First-principles data

Compound; Symmetry; Method; Result
Li3B2C6; P6/mmm; PBE; ΔHf -0.21 eV/atom
CsKFe2S4; C2; r2SCAN; mean atomic volume 26.4 Å³ per atom